DFT results

crystal	space group	system	method	result
NbMo2	P-3m1, no. 164	+3.6% equibiaxial strain in (0001), other strain components zero	DFT-PBEsol	lowest Γ-point phonon frequency excluding acoustic modes (imaginary reported as negative) 178.9 cm^-1
KBiZr2O6	Pmm2, no. 25	-	MACE-MPA-0 (machine-learned potential)	lowest Γ-point phonon frequency excluding acoustic modes (imaginary reported as negative) -45.37 cm^-1
TaWAl6	P4/mmm, no. 123	-	PET-OMat-S (machine-learned potential)	lowest Γ-point phonon frequency excluding acoustic modes (imaginary reported as negative) 76.23 cm^-1
Cd4SSe2Te	Cm	-	PET-MAD-S 1.6 (machine-learned potential)	lowest Γ-point phonon frequency excluding acoustic modes (imaginary reported as negative) 30.48 cm^-1
ordered AlP0.8As0.2	Imm2, no. 44	-	DFT-PBE	lowest Γ-point phonon frequency excluding acoustic modes (imaginary reported as negative) 90.38 cm^-1
wurtzite InSb	P63mc	+2.25% shear strain between [0001] and [11-20]	DFT-r2SCAN	lowest Γ-point phonon frequency excluding acoustic modes (imaginary reported as negative) 31.64 cm^-1
ZrVRe	Imma, no. 74	-	PET-OMAD-S (machine-learned potential)	lowest Γ-point phonon frequency excluding acoustic modes (imaginary reported as negative) 133.4 cm^-1
alpha-Ti	P63/mmc	-	DFT-PBE	lowest Γ-point phonon frequency excluding acoustic modes (imaginary reported as negative) 125.8 cm^-1
Zn3SSe2	I-4m2, no. 119	-	Stillinger-Weber (force field)	lowest Γ-point phonon frequency excluding acoustic modes (imaginary reported as negative) 94.75 cm^-1
molybdenum(IV) sulfide	-	atomically thin sheet, biaxial in-plane strain ε = -0.8%	DFT-PBEsol	lowest Γ-point phonon frequency excluding acoustic modes (imaginary reported as negative) 286.7 cm^-1
GeTiO4	Cmmm, no. 65	-	DFT-PBE	lowest Γ-point phonon frequency excluding acoustic modes (imaginary reported as negative) 65.93 cm^-1
CdI2-type magnesium dibromide	-	+1% equibiaxial strain in (0001), other strain components zero	PBE+D3(BJ)	lowest Γ-point phonon frequency excluding acoustic modes (imaginary reported as negative) 93.23 cm^-1; average high-frequency dielectric constant 3.392
lithium nitride hydride	I4_1/a, no. 88	(100)-plane biaxial strain: -2%	DFT-PBEsol	lowest Γ-point phonon frequency excluding acoustic modes (imaginary reported as negative) 162.8 cm^-1; average high-frequency dielectric constant 5.375; static refractive index n(0) averaged over directions 2.318
Ca2SnPCl3	P4/mmm, no. 123	-	PET-OMat-S (machine-learned potential)	lowest Γ-point phonon frequency excluding acoustic modes (imaginary reported as negative) -37.33 cm^-1
MgZn	P-6m2	+1.5% biaxial strain in the (0001) plane	DFT-r2SCAN	lowest Γ-point phonon frequency excluding acoustic modes (imaginary reported as negative) 140.3 cm^-1
NiAg7	Cmmm, no. 65	-	PET-OMat-S (machine-learned potential)	lowest Γ-point phonon frequency excluding acoustic modes (imaginary reported as negative) 52.47 cm^-1